InGaSe3 [P61]
functional: r2SCAN+rVV10
electron DOS mass: 0.17 mₑ
hole DOS mass: 4.44 mₑ
minimum energy separation to the next conduction band for states near the CBM: 0.31 eV
smallest principal value of the conduction-band effective mass tensor: 0.17 mₑ
effective electron mass mn* in the direction of largest mass: 0.19 mₑ
splitting between the spin-up and spin-down conduction band minima: 0.00 eV

cerium cobalt silicide (Ce2CoSi2) [C2/m], (1 1 -3) surface plane
functional: DFT (r2SCAN)
work function φ: 3.10 eV

Rb-Ag-Zn compound Rb2Ag2Zn [Immm]
functional: DFT (r2SCAN)
density: 4.80 g/cc
formation energy with respect to competing phases: 105 meV/atom
cohesive energy of the solid: 1.66 eV per atom
total density of states (TDOS) at EF: 0.46 per eV per atom

Au2O(SeO3)2 [Pba2]
functional: r2SCAN+rVV10
ΔEf: -0.51 eV per atom

MgZnSe2 [P-4m2]
functional: DFT (r2SCAN)
density: 4.21 g/cc
formation energy with respect to competing phases: 18 meV/atom
cohesive energy of the solid: 3.20 eV per atom

Nb3Se2Te4 [C2/m]
functional: r2SCAN+rVV10
volume: 25.2 Å³/atom

Er2Ir3Sn5 [Cmc21]
functional: DFT (r2SCAN)
intrinsic coherence length ξ0 from r²SCAN: 2470 nm
defect-free London length λL with the r2SCAN functional: 72 nm
λ⟨ω²⟩ (r2SCAN): 68 meV²
Allen-Dynes logarithmic average frequency ωln calculated with the r2SCAN functional: 10.4 meV

In-Sn-Bi compound In5Sn2Bi5 [C2/m]
functional: r2SCAN+rVV10
shear modulus G: 6 GPa
E: 18 GPa

cesium thallium telluride (CsTlTe5) [Cmcm]
functional: r2SCAN's bands fitted to HSE06's (with spin-orbit coupling)
HSE06 band gap of the underlying bands, including spin–orbit coupling: 0.56 eV

ScGa3N4 [Cm]
functional: DD-r2SCANH with spin-orbit coupling
computed band gap: 3.80 eV

indium aluminum nitride (InAl3N4) [Cm], (1 0 -1) surface plane
functional: DFT (r2SCAN)
specific surface energy: 1.94 J m-2

Mn-Ni compound MnNi2 [I41/amd]
functional: DFT (r2SCAN)
density: 8.30 g/cc
formation energy with respect to competing phases: 41 meV/atom
cohesive energy of the solid: 4.35 eV per atom
total density of states (TDOS) at EF: 0.51 per eV per atom

RaVS3 [Cmc21]
functional: time-dependent LDA
main peak position of the TDDFT energy-loss function: 22.2 eV

Sr2Mn2Sb2O [P63/mmc]
functional: r2SCAN+rVV10
shear modulus G: 29 GPa
E: 74 GPa

barium tantalum oxide (Ba2TaO4) [I4/mmm]
functional: DFT (r2SCAN)
r.m.s. velocity on the Fermi surface: 4.89 10⁵ m/s
plasma frequency along the a axis: 3.72 eV
b-axis plasma frequency: 3.72 eV
plasma energy along the c direction: 2.38 eV

BiFS2Sr [P4/nmm]
functional: BSE on r2SCAN
X-ray linear dichroism (XLD) at the fluorine K edge: 0.429 Mb
Bethe-Salpeter exciton binding energy Eb of the first F 1s absorption peak: -2.5 eV

cubic diamond (C)
functional: r2SCAN+rVV10
density: 3.54 g/cc
formation energy with respect to competing phases: 72 meV/atom
cohesive energy of the solid: 7.64 eV per atom
observed: density = 3.516 g/cm³ (diamond, 293 K, X-ray), cohesive energy = 711 kJ/mol (diamond, 0 K)

Dy-Cd compound DyCd2 [P6/mmm], (0001) surface plane
functional: DFT (r2SCAN)
specific surface energy: 1.08 J m-2

magnesium mercury zinc selenide (Mg2HgZn2Se5) [C2], (2 2 1) surface plane
functional: DFT (r2SCAN)
specific surface energy: 0.42 J m-2

La-Pd compound LaPd5 [P6/mmm], wavelength: 633, thickness: 10
functional: DFT (PBEsol)
volume-normalized absorption cross-section of a small spherical particle in water, averaged over λ = 400–700 nm: 14.9 μm² per μm³
volume-normalized absorption cross-section of a small spherical particle in water, averaged over λ = 700–1350 nm: 4.3 μm² per μm³
mean imaginary relative permittivity ε″ due to interband transitions in the 800–2500 nm range: 34.8

scandium gallium oxide (ScGaO3) [R-3]
functional: DFT (r2SCAN)
total magnetic moment per atom: 0.00 Bohr magnetons per atom

zinc beryllium selenide (ZnBe3Se4) [R3m]
functional: hybrid DFT (HSE06)
computed band gap: 3.12 eV

Fe-Ir compound Fe2Ir [I4/mmm], (1 0 5) surface plane
functional: DFT (r2SCAN)
specific surface energy: 2.66 J m-2

calcite-type BInO3
functional: an optimally tuned hybrid (PBE-based)
tuned short-range Hartree–Fock exchange fraction: 29.6 %
spread Ω of the Wannier function used in the optimal tuning: 0.96 Å²

BaSSe2 [P21], temperature: 300, bands: hse06, carriers: holes, doping: 19
functional: perturbation theory (r2SCAN)
high-frequency dielectric constant used as input to AMSET: 6.5

Ca3In2Ge3O12 [Ia-3d]
functional: r2SCANh
remark: without LO-TO splitting
ω_max(Γ): 826 1/cm

cubic Bi2O7Sn2
functional: DFT (r2SCAN)
volume: 13.6 Å³/atom

Mg2Si2AsP3 [C2]
functional: DFT (r2SCAN)
density: 2.64 g/cc
formation energy with respect to competing phases: 2 meV/atom
cohesive energy of the solid: 3.72 eV per atom

magnesium mercury zinc sulfide (Mg2HgZnS4) [I-42m]
functional: hybrid DFT (HSE06)
computed smallest direct gap: 2.80 eV
computed band gap in the presence of spin-orbit coupling: 2.78 eV
density: 4.06 g/cc
formation energy with respect to competing phases: 15 meV/atom

Ag2HgSnTe4 [I-42m], temperature: 300
functional: hybrid DFT (HSE06)
relative contribution of four-phonon processes to the scattering of heat-carrying modes at 300 K, from the Boltzmann transport equation with HSE06: 31.5 %
cutoff MFP giving half of the total lattice thermal conductivity at 300 K by the BTE with the HSE06 hybrid functional: 87.2 nm

BCu2GaSe4 [I-4]
functional: r2SCAN+rVV10
density: 5.70 g/cc
formation energy with respect to competing phases: 30 meV/atom
cohesive energy of the solid: 3.90 eV per atom

Zr-Zn compound Zr2Zn [I4/mcm], spin-orbit: if heavy
functional: phonons alone in r2SCAN, at 300 K
intrinsic (phonon-limited) resistivity ρe-ph at T = 300 K (r²SCAN plus SOC correction, if any): 72.58 μΩ·cm
electron λ_mfp (300 K, r2SCAN, any SOC correction applied): 3.1 nm